formula; system; functional; remark; result
wurtzite GaN with Y on 33.3% of the cation sites; (0001) film at -3% biaxial strain, one quasi-random Ga32Y16N48 cell, single domain; DFT-r2SCAN; the same calculation in r2SCAN+rVV10 missed its lab check; piezoelectric constant d33,f of a clamped film (along its normal) 3.59 pm/V
elementary step *NH → *H + *N on Ru(10-15); -; RPBE//rev-vdW-DF2; -; activation barrier from the adsorbed reactant 1.09 eV
amorphous Ga2O3; "Ga atom (neighbours O at 1.82, 1.84, 1.89 and 1.91 Å; H at 1.79 Å; nearest metal Ga at 3.05 Å; 1.79 Å from the defect) at interstitial H (charge 0; as H on metal; nearest metals Ga at 1.8 Å, Ga at 2.5 Å, Ga at 2.5 Å, Ga at 2.8 Å and Ga at 3.0 Å)"; LAK on r2SCAN geometries; "a learned potential made the glass; the isotropic part lacks core polarization; this form is never the stable one in HSE06"; "isotropic ⁶⁹Ga hyperfine coupling -208 MHz; principal ⁶⁹Ga hyperfine value (smallest in size) -174 MHz; principal ⁶⁹Ga hyperfine value (middle in size) -221 MHz; principal ⁶⁹Ga hyperfine value (largest in size) -228 MHz"
HCHO* ⟶ CH2* + O* at the Al-terminated (110) facet of γ-phase TiAl; -; optB88-vdW//rev-vdW-DF2; not checked against measurements; reaction energy (each species adsorbed separately) -1.73 eV